Relaxed structures from a DFT study of interstitial He at the 1/2⟨111⟩ edge dislocation in Nb (Im-3m)

They can include metastable forms and reference structures, such as a clean host or a free molecule. Learned potentials proposed many of the starting structures, and made any amorphous part.

The defect in the dipole's cell (HeNb414), relaxed in PBEsol with the first 235 atoms held:
415
Lattice="32.6508 0 0 0.5205 27.8185 -2.6723 0 0 8.0168" pbc="T T T"
Nb 6.192 17.789 -1.361
Nb 11.879 22.409 -1.353
Nb 14.924 26.809 -1.356
Nb 11.954 26.943 -1.353
Nb 9.033 27.004 -1.351
Nb 14.547 17.658 -1.321
Nb 8.995 17.804 -1.336
Nb 11.789 17.762 -1.32
Nb 6.155 22.422 -1.344
Nb 9.017 22.437 -1.348
Nb 3.171 26.859 -1.346
Nb 6.121 26.969 -1.348
Nb 3.302 5.685 -0.053
Nb 6.39 5.885 -0.086
Nb 15.481 1.141 0.003
Nb 3.584 1.307 -0.032
Nb 12.477 1.31 0.004
Nb 6.557 1.438 -0.029
Nb 9.505 1.443 -0.002
Nb 21.5 5.403 -0.008
Nb 24.36 5.384 -0.013
Nb 27.224 5.407 -0.016
Nb 18.624 5.462 0.002
Nb 30.104 5.469 -0.021
Nb 0.351 5.561 -0.037
Nb 15.724 5.557 0.021
Nb 12.765 5.692 0.037
Nb 21.573 10.046 -0.038
Nb 24.371 10.016 -0.019
Nb 27.172 10.042 0.006
Nb 18.805 10.137 -0.041
Nb 29.946 10.129 0.016
Nb 16.091 10.279 -0.03
Nb 32.67 10.267 0.012
Nb 2.693 10.448 0
Nb 13.425 10.468 -0.014
Nb 5.356 10.669 -0.003
Nb 10.761 10.688 -0.009
Nb 8.059 10.792 -0.005
Nb 2.559 15.285 -0.034
Nb 13.566 15.306 0.016
Nb 5.293 15.411 -0.029
Nb 10.831 15.423 0.014
Nb 8.061 15.461 -0.008
Nb 5.227 20.105 -0.019
Nb 8.063 20.132 -0.009
Nb 10.899 20.116 -0.001
Nb 13.72 20.061 -0.001
Nb 13.863 24.626 -0.031
Nb 5.172 24.683 -0.001
Nb 8.065 24.728 -0.011
Nb 10.952 24.707 -0.021
Nb 9.659 5.895 0.06
Nb 4.67 8.166 1.25
Nb 7.227 8.385 1.241
Nb 17.57 3.249 1.349
Nb 32.135 3.3 1.299
Nb 2.482 3.455 1.286
Nb 5.515 3.633 1.29
Nb 8.533 3.694 1.328
Nb 20.587 7.726 1.312
Nb 23.418 7.691 1.316
Nb 26.255 7.699 1.328
Nb 29.085 7.746 1.334
Nb 17.778 7.8 1.318
Nb 31.895 7.833 1.331
Nb 15.009 7.916 1.344
Nb 2.006 7.959 1.305
Nb 17.977 12.588 1.302
Nb 1.711 12.812 1.332
Nb 15.299 12.77 1.318
Nb 4.395 12.996 1.317
Nb 12.624 12.958 1.338
Nb 7.131 13.103 1.322
Nb 9.905 13.091 1.343
Nb 4.333 17.747 1.3
Nb 7.125 17.8 1.319
Nb 9.928 17.796 1.343
Nb 4.239 22.39 1.33
Nb 7.11 22.431 1.327
Nb 9.97 22.432 1.323
Nb 12.837 22.391 1.317
Nb 4.16 26.903 1.324
Nb 12.938 26.906 1.319
Nb 7.095 26.991 1.324
Nb 10.002 26.994 1.32
Nb 14.587 3.4 1.363
Nb 11.556 3.588 1.361
Nb 12.324 8.103 1.392
Nb 9.76 8.363 1.449
Nb 12.713 17.734 1.354
Nb 1.583 1.199 2.643
Nb 4.579 1.356 2.639
Nb 7.54 1.46 2.65
Nb 31.067 5.497 2.647
Nb 1.327 5.598 2.631
Nb 4.307 5.744 2.611
Nb 7.445 5.911 2.619
Nb 22.504 10.029 2.639
Nb 19.723 10.1 2.63
Nb 16.988 10.227 2.637
Nb 3.465 15.334 2.638
Nb 6.213 15.436 2.649
Nb 11.918 24.685 2.648
Nb 16.484 1.085 2.673
Nb 13.477 1.254 2.675
Nb 10.491 1.409 2.674
Nb 19.585 5.438 2.669
Nb 22.454 5.392 2.662
Nb 25.314 5.388 2.658
Nb 28.182 5.424 2.655
Nb 16.697 5.521 2.687
Nb 13.761 5.641 2.702
Nb 10.708 5.841 2.738
Nb 25.306 10.019 2.662
Nb 28.101 10.064 2.683
Nb 30.86 10.171 2.688
Nb 0.913 10.322 2.68
Nb 14.311 10.4 2.653
Nb 3.578 10.52 2.668
Nb 11.655 10.622 2.663
Nb 6.257 10.727 2.669
Nb 8.96 10.781 2.669
Nb 14.467 15.253 2.684
Nb 11.748 15.392 2.689
Nb 8.987 15.458 2.673
Nb 6.172 20.118 2.656
Nb 9.008 20.131 2.667
Nb 11.842 20.102 2.672
Nb 6.139 24.705 2.668
Nb 9.026 24.729 2.659
Nb 5.519 8.267 3.889
Nb 18.552 3.208 4.018
Nb 0.478 3.348 3.967
Nb 15.587 3.345 4.031
Nb 3.492 3.516 3.958
Nb 12.568 3.525 4.036
Nb 6.523 3.672 3.973
Nb 9.539 3.677 4.014
Nb 21.529 7.71 3.985
Nb 24.364 7.689 3.992
Nb 27.2 7.711 4.003
Nb 18.711 7.77 3.987
Nb 30.025 7.771 4.008
Nb 0.172 7.871 3.996
Nb 15.926 7.873 4.006
Nb 2.905 8.016 3.965
Nb 13.208 8.029 4.043
Nb 8.07 8.384 3.988
Nb 16.19 12.708 3.986
Nb 2.602 12.876 4
Nb 13.518 12.897 4.004
Nb 5.299 13.046 3.986
Nb 8.057 13.111 4.001
Nb 10.819 13.059 4.019
Nb 13.632 17.699 4.026
Nb 5.261 17.772 3.977
Nb 8.06 17.805 4
Nb 10.86 17.782 4.021
Nb 5.198 22.408 4.001
Nb 8.063 22.436 3.999
Nb 10.923 22.423 3.994
Nb 13.797 22.369 3.985
Nb 5.144 26.94 3.997
Nb 13.928 26.86 3.991
Nb 8.065 27.003 3.995
Nb 10.976 26.972 3.992
Nb 10.613 8.295 4.126
Nb 14.479 1.197 5.348
Nb 2.585 1.254 5.315
Nb 5.571 1.402 5.312
Nb 11.483 1.362 5.349
Nb 8.523 1.462 5.334
Nb 20.543 5.418 5.339
Nb 23.407 5.386 5.333
Nb 26.268 5.395 5.329
Nb 29.142 5.445 5.326
Nb 32.032 5.528 5.313
Nb 2.31 5.639 5.299
Nb 5.342 5.82 5.266
Nb 23.437 10.02 5.318
Nb 26.24 10.027 5.343
Nb 20.645 10.069 5.304
Nb 17.893 10.18 5.306
Nb 15.199 10.337 5.321
Nb 1.804 10.383 5.349
Nb 12.541 10.544 5.335
Nb 4.464 10.599 5.34
Nb 9.86 10.743 5.339
Nb 7.158 10.771 5.339
Nb 4.376 15.377 5.312
Nb 7.136 15.454 5.328
Nb 4.285 20.088 5.324
Nb 7.117 20.128 5.332
Nb 9.954 20.126 5.343
Nb 12.782 20.083 5.344
Nb 4.203 24.656 5.346
Nb 7.102 24.72 5.337
Nb 9.988 24.722 5.328
Nb 12.888 24.658 5.317
Nb 17.661 5.49 5.352
Nb 14.746 5.596 5.37
Nb 11.752 5.76 5.393
Nb 8.58 5.912 5.356
Nb 29.026 10.093 5.359
Nb 31.768 10.217 5.36
Nb 15.363 15.196 5.351
Nb 9.91 15.445 5.353
Nb 12.66 15.353 5.362
Nb 31.147 3.257 6.648
Nb 1.477 3.4 6.634
Nb 4.504 3.579 6.631
Nb 3.794 8.084 6.621
Nb 6.368 8.347 6.551
Nb 16.581 3.294 6.699
Nb 13.58 3.459 6.709
Nb 10.547 3.64 6.699
Nb 7.53 3.692 6.659
Nb 19.647 7.746 6.658
Nb 22.473 7.699 6.658
Nb 25.31 7.691 6.669
Nb 28.143 7.726 6.677
Nb 16.848 7.834 6.669
Nb 30.961 7.8 6.679
Nb 1.093 7.912 6.66
Nb 14.101 7.968 6.701
Nb 8.903 8.386 6.742
Nb 17.082 12.647 6.652
Nb 0.82 12.751 6.68
Nb 14.409 12.833 6.669
Nb 3.497 12.938 6.667
Nb 11.725 13.014 6.689
Nb 6.211 13.083 6.66
Nb 8.982 13.107 6.681
Nb 11.458 8.194 6.768
Nb 25.287 17.004 -1.358
Nb 27.996 17.175 -1.363
Nb 30.655 17.404 -1.371
Nb 0.679 17.583 -1.379
Nb 3.413 17.715 -1.376
Nb 20.573 22.093 -1.375
Nb 17.66 22.24 -1.371
Nb 14.758 22.341 -1.362
Nb 23.891 26.384 -1.362
Nb 20.92 26.488 -1.364
Nb 17.92 26.651 -1.361
Nb 22.579 17.094 -1.342
Nb 19.905 17.305 -1.339
Nb 17.247 17.503 -1.328
Nb 23.473 21.938 -1.278
Nb 30.148 22.161 -1.313
Nb 33.042 22.283 -1.337
Nb 3.28 22.368 -1.343
Nb 26.835 26.404 -1.331
Nb 29.825 26.552 -1.334
Nb 32.832 26.715 -1.339
Nb 27.268 21.977 -1.243
Nb 21.844 19.561 -0.097
Nb 24.354 0.83 -0.011
Nb 21.435 0.868 -0.01
Nb 27.274 0.872 -0.012
Nb 18.478 0.983 -0.004
Nb 30.233 0.993 -0.016
Nb 0.582 1.147 -0.027
Nb 24.376 14.701 -0.021
Nb 27.143 14.749 -0.002
Nb 21.619 14.778 -0.031
Nb 18.927 14.947 -0.012
Nb 29.845 14.919 -0.016
Nb 16.256 15.135 0.002
Nb 32.52 15.107 -0.027
Nb 24.398 19.421 -0.041
Nb 19.228 19.812 -0.027
Nb 29.549 19.778 0.002
Nb 32.274 19.93 -0.02
Nb 2.409 20.04 -0.028
Nb 16.505 19.958 -0.008
Nb 22.832 24.17 -0.016
Nb 25.878 24.154 -0.015
Nb 19.808 24.334 -0.035
Nb 28.931 24.291 0.024
Nb 16.815 24.5 -0.039
Nb 31.944 24.468 0.015
Nb 2.254 24.592 0.003
Nb 26.942 19.516 0.067
Nb 20.5 3.147 1.338
Nb 23.395 3.098 1.327
Nb 26.283 3.113 1.32
Nb 29.187 3.184 1.31
Nb 20.689 12.441 1.295
Nb 23.445 12.363 1.308
Nb 26.223 12.373 1.333
Nb 28.977 12.468 1.346
Nb 31.685 12.627 1.341
Nb 23.484 17.045 1.324
Nb 26.186 17.066 1.303
Nb 20.794 17.231 1.334
Nb 28.874 17.27 1.305
Nb 18.135 17.443 1.343
Nb 31.537 17.474 1.297
Nb 1.583 17.633 1.293
Nb 24.937 21.912 1.323
Nb 21.634 22.008 1.298
Nb 18.622 22.196 1.308
Nb 1.36 22.314 1.335
Nb 15.715 22.31 1.308
Nb 21.91 26.437 1.31
Nb 24.869 26.368 1.33
Nb 27.829 26.452 1.345
Nb 18.92 26.593 1.312
Nb 30.828 26.608 1.34
Nb 1.18 26.766 1.331
Nb 15.918 26.759 1.315
Nb 15.453 17.61 1.352
Nb 28.135 22.053 1.375
Nb 31.113 22.21 1.35
Nb 22.53 14.736 2.64
Nb 0.763 15.169 2.642
Nb 22.708 19.485 2.553
Nb 20.125 19.744 2.633
Nb 0.547 19.971 2.648
Nb 3.347 20.065 2.648
Nb 20.827 24.261 2.635
Nb 17.802 24.447 2.63
Nb 14.836 24.589 2.639
Nb 22.413 0.839 2.66
Nb 25.323 0.828 2.663
Nb 19.472 0.933 2.665
Nb 28.252 0.905 2.658
Nb 31.231 1.044 2.652
Nb 25.295 14.701 2.656
Nb 28.046 14.803 2.667
Nb 19.821 14.886 2.652
Nb 30.738 14.984 2.651
Nb 17.147 15.073 2.67
Nb 25.245 19.41 2.706
Nb 27.798 19.617 2.711
Nb 30.449 19.834 2.664
Nb 17.422 19.917 2.661
Nb 14.649 20.03 2.672
Nb 23.87 24.134 2.657
Nb 26.895 24.179 2.663
Nb 29.938 24.355 2.694
Nb 32.936 24.512 2.683
Nb 3.232 24.628 2.675
Nb 22.695 21.947 3.942
Nb 26.07 21.945 3.911
Nb 21.467 3.124 4.006
Nb 24.356 3.095 3.996
Nb 27.247 3.131 3.986
Nb 30.165 3.218 3.979
Nb 21.603 12.406 3.969
Nb 24.37 12.352 3.988
Nb 27.144 12.394 4.011
Nb 18.875 12.533 3.97
Nb 29.884 12.515 4.018
Nb 32.581 12.687 4.01
Nb 24.379 17.01 3.991
Nb 27.095 17.102 3.973
Nb 21.68 17.155 4.004
Nb 29.767 17.338 3.974
Nb 19.028 17.381 4.01
Nb 32.431 17.53 3.966
Nb 16.355 17.561 4.022
Nb 2.495 17.676 3.966
Nb 29.136 22.11 4.014
Nb 19.621 22.151 3.958
Nb 32.076 22.247 4.006
Nb 2.32 22.343 4.003
Nb 16.683 22.276 3.975
Nb 22.905 26.406 3.982
Nb 25.852 26.392 4.013
Nb 19.925 26.536 3.981
Nb 28.828 26.499 4.016
Nb 16.92 26.703 3.986
Nb 31.831 26.661 4.009
Nb 2.179 26.815 4
Nb 23.382 0.826 5.332
Nb 26.295 0.845 5.334
Nb 20.456 0.896 5.337
Nb 29.239 0.949 5.329
Nb 17.481 1.033 5.343
Nb 32.231 1.096 5.321
Nb 23.446 14.705 5.317
Nb 26.226 14.709 5.336
Nb 20.716 14.826 5.318
Nb 28.955 14.851 5.333
Nb 18.038 15.013 5.337
Nb 31.63 15.042 5.319
Nb 1.659 15.228 5.312
Nb 23.563 19.414 5.254
Nb 21.014 19.678 5.282
Nb 18.341 19.871 5.322
Nb 31.355 19.882 5.329
Nb 1.476 20.008 5.317
Nb 15.581 19.999 5.341
Nb 21.838 24.213 5.296
Nb 24.848 24.192 5.314
Nb 18.811 24.398 5.295
Nb 15.822 24.545 5.309
Nb 1.269 24.553 5.349
Nb 26.127 19.335 5.403
Nb 28.676 19.691 5.36
Nb 27.901 24.219 5.361
Nb 30.938 24.41 5.36
He 25.486 21.677 5.875
Nb 22.522 12.38 6.646
Nb 19.779 12.485 6.64
Nb 22.431 3.109 6.674
Nb 25.318 3.101 6.666
Nb 19.527 3.176 6.685
Nb 28.216 3.156 6.655
Nb 25.299 12.356 6.669
Nb 28.064 12.424 6.688
Nb 30.788 12.568 6.689

The defect in the dipole's cell (HeNb414), relaxed in PBEsol with the first 235 atoms held:
415
Lattice="32.6508 0 0 0.5205 27.8185 -2.6723 0 0 8.0168" pbc="T T T"
Nb 3.41 17.716 -1.375
Nb 6.192 17.789 -1.361
Nb 11.879 22.409 -1.353
Nb 14.924 26.809 -1.356
Nb 11.954 26.943 -1.353
Nb 9.033 27.004 -1.351
Nb 14.547 17.658 -1.321
Nb 8.995 17.804 -1.336
Nb 11.789 17.762 -1.32
Nb 6.155 22.422 -1.344
Nb 9.017 22.437 -1.348
Nb 3.171 26.859 -1.346
Nb 6.121 26.969 -1.348
Nb 3.302 5.685 -0.053
Nb 6.39 5.885 -0.086
Nb 15.481 1.141 0.003
Nb 3.584 1.307 -0.032
Nb 12.477 1.31 0.004
Nb 6.557 1.438 -0.029
Nb 9.505 1.443 -0.002
Nb 21.5 5.403 -0.008
Nb 24.36 5.384 -0.013
Nb 27.224 5.407 -0.016
Nb 18.624 5.462 0.002
Nb 30.104 5.469 -0.021
Nb 0.351 5.561 -0.037
Nb 15.724 5.557 0.021
Nb 12.765 5.692 0.037
Nb 21.573 10.046 -0.038
Nb 24.371 10.016 -0.019
Nb 27.172 10.042 0.006
Nb 18.805 10.137 -0.041
Nb 29.946 10.129 0.016
Nb 16.091 10.279 -0.03
Nb 32.67 10.267 0.012
Nb 2.693 10.448 0
Nb 13.425 10.468 -0.014
Nb 5.356 10.669 -0.003
Nb 10.761 10.688 -0.009
Nb 8.059 10.792 -0.005
Nb 2.559 15.285 -0.034
Nb 13.566 15.306 0.016
Nb 5.293 15.411 -0.029
Nb 10.831 15.423 0.014
Nb 8.061 15.461 -0.008
Nb 5.227 20.105 -0.019
Nb 8.063 20.132 -0.009
Nb 10.899 20.116 -0.001
Nb 13.72 20.061 -0.001
Nb 13.863 24.626 -0.031
Nb 5.172 24.683 -0.001
Nb 8.065 24.728 -0.011
Nb 10.952 24.707 -0.021
Nb 9.659 5.895 0.06
Nb 4.67 8.166 1.25
Nb 7.227 8.385 1.241
Nb 17.57 3.249 1.349
Nb 32.135 3.3 1.299
Nb 2.482 3.455 1.286
Nb 5.515 3.633 1.29
Nb 8.533 3.694 1.328
Nb 20.587 7.726 1.312
Nb 23.418 7.691 1.316
Nb 26.255 7.699 1.328
Nb 29.085 7.746 1.334
Nb 17.778 7.8 1.318
Nb 31.895 7.833 1.331
Nb 15.009 7.916 1.344
Nb 2.006 7.959 1.305
Nb 17.977 12.588 1.302
Nb 1.711 12.812 1.332
Nb 15.299 12.77 1.318
Nb 4.395 12.996 1.317
Nb 12.624 12.958 1.338
Nb 7.131 13.103 1.322
Nb 9.905 13.091 1.343
Nb 4.333 17.747 1.3
Nb 7.125 17.8 1.319
Nb 9.928 17.796 1.343
Nb 4.239 22.39 1.33
Nb 7.11 22.431 1.327
Nb 9.97 22.432 1.323
Nb 12.837 22.391 1.317
Nb 4.16 26.903 1.324
Nb 12.938 26.906 1.319
Nb 7.095 26.991 1.324
Nb 10.002 26.994 1.32
Nb 14.587 3.4 1.363
Nb 11.556 3.588 1.361
Nb 12.324 8.103 1.392
Nb 9.76 8.363 1.449
Nb 12.713 17.734 1.354
Nb 1.583 1.199 2.643
Nb 4.579 1.356 2.639
Nb 7.54 1.46 2.65
Nb 31.067 5.497 2.647
Nb 1.327 5.598 2.631
Nb 4.307 5.744 2.611
Nb 7.445 5.911 2.619
Nb 22.504 10.029 2.639
Nb 19.723 10.1 2.63
Nb 16.988 10.227 2.637
Nb 3.465 15.334 2.638
Nb 6.213 15.436 2.649
Nb 11.918 24.685 2.648
Nb 13.477 1.254 2.675
Nb 10.491 1.409 2.674
Nb 19.585 5.438 2.669
Nb 22.454 5.392 2.662
Nb 25.314 5.388 2.658
Nb 28.182 5.424 2.655
Nb 16.697 5.521 2.687
Nb 13.761 5.641 2.702
Nb 10.708 5.841 2.738
Nb 25.306 10.019 2.662
Nb 28.101 10.064 2.683
Nb 30.86 10.171 2.688
Nb 0.913 10.322 2.68
Nb 14.311 10.4 2.653
Nb 3.578 10.52 2.668
Nb 11.655 10.622 2.663
Nb 6.257 10.727 2.669
Nb 8.96 10.781 2.669
Nb 14.467 15.253 2.684
Nb 11.748 15.392 2.689
Nb 8.987 15.458 2.673
Nb 6.172 20.118 2.656
Nb 9.008 20.131 2.667
Nb 11.842 20.102 2.672
Nb 6.139 24.705 2.668
Nb 9.026 24.729 2.659
Nb 5.519 8.267 3.889
Nb 0.478 3.348 3.967
Nb 15.587 3.345 4.031
Nb 3.492 3.516 3.958
Nb 12.568 3.525 4.036
Nb 6.523 3.672 3.973
Nb 9.539 3.677 4.014
Nb 21.529 7.71 3.985
Nb 24.364 7.689 3.992
Nb 27.2 7.711 4.003
Nb 18.711 7.77 3.987
Nb 30.025 7.771 4.008
Nb 0.172 7.871 3.996
Nb 15.926 7.873 4.006
Nb 2.905 8.016 3.965
Nb 13.208 8.029 4.043
Nb 8.07 8.384 3.988
Nb 16.19 12.708 3.986
Nb 32.579 12.689 4.011
Nb 2.602 12.876 4
Nb 13.518 12.897 4.004
Nb 5.299 13.046 3.986
Nb 8.057 13.111 4.001
Nb 10.819 13.059 4.019
Nb 13.632 17.699 4.026
Nb 5.261 17.772 3.977
Nb 8.06 17.805 4
Nb 10.86 17.782 4.021
Nb 5.198 22.408 4.001
Nb 8.063 22.436 3.999
Nb 10.923 22.423 3.994
Nb 13.797 22.369 3.985
Nb 5.144 26.94 3.997
Nb 13.928 26.86 3.991
Nb 8.065 27.003 3.995
Nb 10.976 26.972 3.992
Nb 10.613 8.295 4.126
Nb 14.479 1.197 5.348
Nb 2.585 1.254 5.315
Nb 5.571 1.402 5.312
Nb 11.483 1.362 5.349
Nb 8.523 1.462 5.334
Nb 20.543 5.418 5.339
Nb 23.407 5.386 5.333
Nb 26.268 5.395 5.329
Nb 29.142 5.445 5.326
Nb 32.032 5.528 5.313
Nb 2.31 5.639 5.299
Nb 5.342 5.82 5.266
Nb 23.437 10.02 5.318
Nb 26.24 10.027 5.343
Nb 20.645 10.069 5.304
Nb 17.893 10.18 5.306
Nb 15.199 10.337 5.321
Nb 1.804 10.383 5.349
Nb 12.541 10.544 5.335
Nb 4.464 10.599 5.34
Nb 9.86 10.743 5.339
Nb 7.158 10.771 5.339
Nb 4.376 15.377 5.312
Nb 7.136 15.454 5.328
Nb 4.285 20.088 5.324
Nb 7.117 20.128 5.332
Nb 9.954 20.126 5.343
Nb 12.782 20.083 5.344
Nb 4.203 24.656 5.346
Nb 7.102 24.72 5.337
Nb 9.988 24.722 5.328
Nb 12.888 24.658 5.317
Nb 17.661 5.49 5.352
Nb 14.746 5.596 5.37
Nb 11.752 5.76 5.393
Nb 8.58 5.912 5.356
Nb 29.026 10.093 5.359
Nb 31.768 10.217 5.36
Nb 15.363 15.196 5.351
Nb 9.91 15.445 5.353
Nb 12.66 15.353 5.362
Nb 31.147 3.257 6.648
Nb 1.477 3.4 6.634
Nb 4.504 3.579 6.631
Nb 3.794 8.084 6.621
Nb 6.368 8.347 6.551
Nb 16.581 3.294 6.699
Nb 13.58 3.459 6.709
Nb 10.547 3.64 6.699
Nb 7.53 3.692 6.659
Nb 19.647 7.746 6.658
Nb 22.473 7.699 6.658
Nb 25.31 7.691 6.669
Nb 28.143 7.726 6.677
Nb 16.848 7.834 6.669
Nb 30.961 7.8 6.679
Nb 1.093 7.912 6.66
Nb 14.101 7.968 6.701
Nb 8.903 8.386 6.742
Nb 17.082 12.647 6.652
Nb 0.82 12.751 6.68
Nb 14.409 12.833 6.669
Nb 3.497 12.938 6.667
Nb 11.725 13.014 6.689
Nb 6.211 13.083 6.66
Nb 8.982 13.107 6.681
Nb 11.458 8.194 6.768
Nb 23.47 21.891 -1.469
Nb 27.995 17.179 -1.359
Nb 30.651 17.407 -1.364
Nb 0.677 17.584 -1.377
Nb 27.25 21.991 -1.384
Nb 20.573 22.098 -1.4
Nb 17.656 22.24 -1.375
Nb 14.757 22.34 -1.362
Nb 23.894 26.367 -1.368
Nb 20.92 26.491 -1.367
Nb 17.918 26.654 -1.364
Nb 25.295 17.004 -1.34
Nb 22.577 17.087 -1.335
Nb 19.905 17.309 -1.336
Nb 17.25 17.504 -1.328
Nb 30.144 22.16 -1.328
Nb 33.039 22.283 -1.336
Nb 3.279 22.368 -1.342
Nb 26.842 26.42 -1.335
Nb 29.826 26.55 -1.333
Nb 32.831 26.713 -1.339
He 25.245 21.854 -0.516
Nb 21.869 19.569 -0.088
Nb 24.357 0.821 -0.02
Nb 21.44 0.864 -0.011
Nb 27.275 0.87 -0.014
Nb 18.479 0.986 -0.007
Nb 30.234 0.992 -0.018
Nb 0.582 1.148 -0.027
Nb 24.374 14.69 -0.012
Nb 27.146 14.741 0.004
Nb 21.616 14.772 -0.026
Nb 18.926 14.947 -0.01
Nb 29.849 14.916 -0.01
Nb 16.256 15.135 0.002
Nb 32.52 15.108 -0.025
Nb 24.407 19.331 -0.015
Nb 19.24 19.812 -0.031
Nb 29.55 19.775 0.013
Nb 32.27 19.932 -0.013
Nb 2.409 20.041 -0.026
Nb 16.507 19.959 -0.01
Nb 22.846 24.16 -0.043
Nb 25.898 24.213 0.01
Nb 19.813 24.34 -0.049
Nb 28.916 24.287 0.022
Nb 16.812 24.501 -0.042
Nb 31.933 24.463 0.016
Nb 2.252 24.591 0.003
Nb 26.959 19.491 0.097
Nb 20.502 3.147 1.336
Nb 23.395 3.097 1.324
Nb 26.283 3.113 1.316
Nb 29.189 3.185 1.309
Nb 20.689 12.441 1.296
Nb 23.447 12.361 1.311
Nb 26.225 12.368 1.338
Nb 28.978 12.467 1.349
Nb 31.686 12.626 1.342
Nb 23.483 17.031 1.337
Nb 26.193 17.042 1.326
Nb 20.789 17.23 1.335
Nb 28.872 17.263 1.316
Nb 18.138 17.443 1.343
Nb 31.534 17.475 1.304
Nb 1.581 17.634 1.294
Nb 21.619 22.021 1.28
Nb 18.627 22.198 1.299
Nb 31.097 22.207 1.35
Nb 1.357 22.314 1.334
Nb 15.717 22.31 1.305
Nb 21.913 26.441 1.303
Nb 24.881 26.372 1.309
Nb 27.833 26.455 1.337
Nb 18.919 26.598 1.306
Nb 30.826 26.603 1.339
Nb 1.178 26.762 1.329
Nb 15.917 26.761 1.313
Nb 15.454 17.61 1.351
Nb 28.093 22.051 1.358
Nb 24.803 21.887 1.475
Nb 22.531 14.735 2.644
Nb 0.763 15.171 2.643
Nb 22.701 19.479 2.566
Nb 20.124 19.75 2.63
Nb 0.546 19.973 2.648
Nb 3.347 20.066 2.648
Nb 20.818 24.275 2.618
Nb 17.799 24.453 2.622
Nb 14.836 24.591 2.637
Nb 22.415 0.839 2.657
Nb 25.326 0.838 2.653
Nb 19.473 0.936 2.661
Nb 28.258 0.91 2.658
Nb 31.233 1.042 2.651
Nb 16.481 1.088 2.671
Nb 25.302 14.698 2.67
Nb 28.052 14.801 2.675
Nb 19.821 14.888 2.656
Nb 30.739 14.984 2.656
Nb 17.147 15.073 2.671
Nb 25.233 19.402 2.733
Nb 27.787 19.619 2.738
Nb 30.442 19.837 2.669
Nb 17.423 19.915 2.655
Nb 14.651 20.03 2.67
Nb 23.86 24.134 2.654
Nb 26.887 24.171 2.675
Nb 29.93 24.342 2.684
Nb 32.934 24.507 2.681
Nb 3.232 24.628 2.674
Nb 22.652 21.944 3.9
Nb 19.599 22.156 3.948
Nb 21.469 3.124 4.007
Nb 24.358 3.095 3.993
Nb 27.249 3.132 3.987
Nb 18.552 3.212 4.016
Nb 30.166 3.218 3.979
Nb 21.602 12.406 3.971
Nb 24.371 12.355 3.992
Nb 27.147 12.394 4.015
Nb 18.875 12.535 3.971
Nb 29.885 12.517 4.02
Nb 24.383 17.017 4.013
Nb 27.092 17.118 3.988
Nb 21.679 17.16 4.011
Nb 29.759 17.346 3.982
Nb 19.027 17.382 4.013
Nb 32.431 17.534 3.971
Nb 16.356 17.561 4.021
Nb 2.494 17.677 3.967
Nb 29.123 22.108 4.009
Nb 32.082 22.247 4.005
Nb 2.322 22.343 4.003
Nb 16.679 22.276 3.97
Nb 22.908 26.4 3.971
Nb 25.861 26.378 3.993
Nb 19.923 26.543 3.976
Nb 28.834 26.497 4.011
Nb 16.919 26.707 3.983
Nb 31.832 26.659 4.008
Nb 2.178 26.814 4
Nb 25.97 21.929 4.062
Nb 23.389 0.822 5.327
Nb 26.302 0.845 5.33
Nb 20.46 0.898 5.334
Nb 29.243 0.947 5.328
Nb 17.482 1.037 5.34
Nb 32.232 1.094 5.32
Nb 23.446 14.707 5.322
Nb 26.225 14.718 5.347
Nb 20.718 14.83 5.322
Nb 28.953 14.858 5.339
Nb 18.038 15.013 5.338
Nb 31.629 15.046 5.323
Nb 1.658 15.23 5.313
Nb 23.578 19.418 5.268
Nb 21.024 19.689 5.287
Nb 18.341 19.871 5.321
Nb 31.357 19.891 5.333
Nb 1.475 20.008 5.318
Nb 15.582 19.999 5.341
Nb 24.863 24.148 5.329
Nb 21.825 24.216 5.285
Nb 27.916 24.23 5.341
Nb 18.799 24.403 5.289
Nb 15.82 24.546 5.306
Nb 28.678 19.696 5.371
Nb 30.941 24.406 5.354
Nb 1.267 24.554 5.351
Nb 26.115 19.436 5.451
Nb 22.522 12.379 6.648
Nb 19.778 12.485 6.641
Nb 22.433 3.107 6.674
Nb 25.319 3.1 6.663
Nb 19.529 3.176 6.684
Nb 28.217 3.155 6.655
Nb 25.298 12.356 6.674
Nb 28.065 12.425 6.69
Nb 30.788 12.568 6.69
